Zr4IrPt (P4/mcc) was studied in DFT-r2SCAN, where its unit-cell edge length a equals 6.581 Å and its c-axis length equals 5.609 Å. A (10-10) surface slab of Li3LaAs2 (thickness: approx. 11 Å) was studied in DFT-PBEsol, where its unit-cell edge length a equals 4.308 Å, its b-axis lattice constant equals 6.960 Å, its average nearest-neighbor distance equals 2.594 Å and its geometric thickness (center to center of the outermost atoms) equals 10.07 Å. Within r²SCAN+rVV10, 1T-SiTe2 (P-3m1) is found to have a unit-cell edge length a of 3.782 Å and a c-axis length of 6.761 Å. Within DFT-r2SCAN, Pb incorporated on the Ag sublattice (Pb_{Ag}) in AgHg2TlS4 (I-42m) (1/4 substitution) is found to have a unit-cell edge length a of 6.014 Å, a c-axis length of 11.84 Å, a mean dopant-site bond length (CN = 4) of 2.829 Å and a volume change per atom of 3.441 %. Within DFT-r2SCAN, Nb substituting for Si in Ti3C2Si (P63/mmc) (1 in 8) is found to have a unit-cell edge length a of 3.060 Å, a c-axis length of 17.89 Å, a mean dopant-site bond length (CN = 6) of 2.785 Å and a volume change per atom of 0.724 %. Cd incorporated on the Sn sublattice (Cd_{Sn}) (7-fold site) in Co3Sn7 (Im-3m) (1/28 substitution) was studied in DFT-r2SCAN, where its unit-cell edge length a equals 9.158 Å, its mean dopant-site bond length (CN = 7) equals 2.821 Å and its volume change per atom equals -0.282 %. Within DFT-PBEsol, KLi3Ta4O12 (Im-3) is found to have a unit-cell edge length a of 7.609 Å. Within DFT-r2SCAN, Se incorporated on the As sublattice (Se_{As}) (site 1 of 2) in ordered AlP0.4As0.6 (C2) (5.56% Se doping) is found to have a unit-cell edge length a of 12.49 Å, a b-axis lattice constant of 5.595 Å, a c-axis length of 8.833 Å, a mean dopant-site bond length (CN = 4) of 2.544 Å and a volume change per atom of -0.197 %.